Computed values

stishovite (SiO2) (space group P42/mnm) | BKS (force field) | energy per atom referenced to the P3121 structure -50.71 meV/atom
SnGeCS (space group R3m, no. 160) | GGA-PBEsol | lattice parameter a 4.036 Å | unit cell dimension c 16.07 Å | density ρ 5.173 g/cm3 | ⟨dNN⟩ 2.197 Å | minimum distance from C to its nearest neighbors 2.034 Å | maximum distance from C to its first-shell neighbors 2.034 Å